DFT results

formula	space group	system	theory	remark	result
(010) InSn surface	C2/m	thickness t = 8.5 Å	DFT-PBE	doubtful: the average over energy may be far from the value at the Fermi level itself, and can even change the other way	density of states within about 0.2 eV of the Fermi level 0.493 states/eV per atom
Cd5HgSe5Te	P3m1	neutral Te-on-Se antisite (site 5 of 5), 36-atom cell, from the pure elements	DFT-PBEsol	-	formation energy 0.45 eV
AlGaSb2	P-4m2	-	DFT (LDA)	-	energy of mixing from AlSb and GaSb in the F-43m structure 3.572 meV/atom
(010) TiMoCo surface	Ima2	thickness t = 8.8 Å	DFT-PBEsol	-	work function 3.76 eV
Cd$_5$HgS$_5$Se	P31m	neutral interstitial H atom (H$_{\mathrm{i}}$), cell size N$_{atoms}$ = 36	DFT-PBEsol	-	theoretical widest gap near the Fermi level 0.672 eV; theoretical gap between filled and empty levels 0.000 eV
MgSn3O4	Pmm2	sheet, 1 layer	revTPSS	doubtful	ionization energy 5.49 eV
Ga2AlAs3	Cm	-	HSE06@PBE	-	theoretical band gap 1.51 eV
(10-10) NiCu$_2$Al$_3$ surface	P-3m1	thickness t = 14.3 Å	DFT-PBEsol	-	surface energy 1.54 J/m²
BiInSe$_3$	R3m	sheet, 2 monolayers	DFT (LDA)	doubtful	ionization energy 5.55 eV
Sb$_2$Se$_2$Te	R3m	sheet, 2 monolayers	HSE06@PBE	doubtful	ionization energy 5.49 eV
(110) TlAs surface	F-43m	thickness t = 13.5 Å	DFT-PBE	-	electron affinity 4.60 eV
ordered CdS$_{0.5}$Se$_{0.5}$	R-3m	-	PBE+D4	doubtful: it includes the strain energy of another functional's geometry	formation energy -0.56 eV per atom
Ti3MoAl8	Imm2	neutral C interstitial, 24-atom cell, from the pure elements	DFT-PBEsol	-	formation energy 0.07 eV
Co4Cu3	P3m1	-	DFT-PBE	-	density of states within about 0.4 eV of the Fermi level 0.792 states/eV per atom; spin polarisation near the Fermi level -51.27 %; largest spin moment on one atom 1.598 μB
(100) Al$_3$NAs$_2$ surface	I-4m2	thickness t = 9.4 Å	DFT-PBE	-	mean distance to the nearest neighbour 2.172 Å; distance between the film's outermost nuclei 8.400 Å; shortest distance between two atoms 1.870 Å
(100) α-TiO surface	C2/m	thickness t = 7.9 Å	DFT-PBEsol	-	density of states within about 0.2 eV of the Fermi level 0.696 states/eV per atom